DFT results

Al1 Pd1 (P2_13, cubic), 0.2 at.% excess Pd by RPBE + transition-state theory with r2SCAN vibrations (remark: the same calculation in r2SCAN missed its lab check on diffusion in compounds) => Arrhenius activation energy of the mass-transport diffusion coefficient of complete formula units (not a tracer coefficient) at 300 °C 1.72 eV, lg(D/(cm²/s)) for net, non-tracer transport of entire formula units, T = 100 °C -27.7, lg(D/(cm²/s)) for net, non-tracer transport of entire formula units, T = 300 °C -19.6, lg(D/(cm²/s)) for net, non-tracer transport of entire formula units, T = 400 °C -17.3
titanium disilicide (Cmcm, orthorhombic), 0.2 at.% excess Ti by r2SCAN + transition-state theory with r2SCAN vibrations (remark: this method missed its lab check on diffusion in compounds; leaves out a mechanism that could be faster; a lower path may exist) => E_a(D_f.u., ∥ b, 300 °C) for net transport of whole formula units, non-tracer 5.95 eV, lg(D_∥b/(cm²/s)) for net, non-tracer transport of complete formula units, T = 100 °C -75.7, lg(D_∥b/(cm²/s)) for net, non-tracer transport of complete formula units, T = 300 °C -47.8, lg(D_∥b/(cm²/s)) for net, non-tracer transport of complete formula units, T = 400 °C -40.0, D_0 for net transport of whole formula units (not tracer), ∥ b 40000 cm²/s, ΔV* of the net-transport diffusivity of whole formula units (not tracer), along b 2.16 atomic volumes
IrSi (Pnma), 0.2 at.% excess Ir by RPBE + transition-state theory with r2SCAN vibrations (remark: the same calculation in r2SCAN missed its lab check on diffusion in compounds; the perfect crystal would probably distort at 0 K; a lower path may exist; the crystal distorts easily, so it may depend on the cell; may not be converged with the cell's size) => E_a of the formula-unit net-transport diffusivity (not tracer) at 300 °C, ∥ c 2.27 eV, common logarithm of the c-axis net-transport diffusivity (not the tracer value) of whole formula units in cm²/s at 100 °C -36.2, common logarithm of the c-axis net-transport diffusivity (not the tracer value) of whole formula units in cm²/s at 300 °C -25.5, common logarithm of the c-axis net-transport diffusivity (not the tracer value) of whole formula units in cm²/s at 400 °C -22.5
ditantalum silicide (I4/mcm, tetragonal), 0.2 at.% excess Ta by PBEsol + transition-state theory with r2SCAN vibrations (remark: the same calculation in r2SCAN missed its lab check on diffusion in compounds; a lower path may exist) => E_a of the formula-unit net-transport diffusivity (not tracer) at 300 °C, ∥ c 2.32 eV, common logarithm of the c-axis net-transport diffusivity (not the tracer value) of whole formula units in cm²/s at 100 °C -34.9, common logarithm of the c-axis net-transport diffusivity (not the tracer value) of whole formula units in cm²/s at 300 °C -23.9, common logarithm of the c-axis net-transport diffusivity (not the tracer value) of whole formula units in cm²/s at 400 °C -20.9
zirconium disilicide (Cmcm, orthorhombic), 0.2 at.% excess Zr by PBEsol + transition-state theory with r2SCAN vibrations (remark: the same calculation in r2SCAN missed its lab check on diffusion in compounds; a lower path may exist) => E_a(D_f.u., ∥ b, 300 °C) for net transport of whole formula units, non-tracer 2.44 eV, lg(D_∥b/(cm²/s)) for net, non-tracer transport of complete formula units, T = 100 °C -37.3, lg(D_∥b/(cm²/s)) for net, non-tracer transport of complete formula units, T = 300 °C -25.6, lg(D_∥b/(cm²/s)) for net, non-tracer transport of complete formula units, T = 400 °C -22.5
scandium trialuminide (Pm-3m, cubic), 0.2 at.% excess Sc by PBEsol + transition-state theory with r2SCAN vibrations (remark: the same calculation in r2SCAN missed its lab check on diffusion in compounds; a lower path may exist) => Arrhenius activation energy of the mass-transport diffusion coefficient of complete formula units (not a tracer coefficient) at 300 °C 1.90 eV, lg(D/(cm²/s)) for net, non-tracer transport of entire formula units, T = 100 °C -29.5, lg(D/(cm²/s)) for net, non-tracer transport of entire formula units, T = 300 °C -20.5, lg(D/(cm²/s)) for net, non-tracer transport of entire formula units, T = 400 °C -18.1